Pb2Bi2S5 (Pnma): theory against experiment

Density: measured: 7.12 g/cm³ (cosalite, calculated from unit cell, X-ray); 6.5 g/cm³ (cosalite, printed as specific gravity); 6.76 g/cm³ (cosalite); 7.17 g/cm³ (cosalite, calculated from lattice parameters) | calculated: r2SCAN+rVV10 7.08 g/cm³